First-principles data

fcc Ag by PBEsol -> density of states within about 0.4 eV of the Fermi energy 0.280 states/eV per atom, direction-averaged ωp 9.207 eV, direction-averaged ρλ 8.364 10⁻¹⁶ Ω m²; vs experiment: plasma energy = 9.1 eV (300 K, infrared Drude fit)
SnReS₄, nanosheet by rev-vdW-DF2 (remark: doubtful) -> E_vac − EF 5.79 eV